Calculated properties

Q: What does r2SCAN+rVV10 give for Ti2SSeTe2 (R3m)?
A: The shear modulus (Hill average) is 22.80 GPa, the Young's modulus (Hill average) is 56.71 GPa, the elastic constant C11 is 117.4 GPa, the elastic constant C12 is 37.16 GPa and the elastic constant C13 is 9.68 GPa.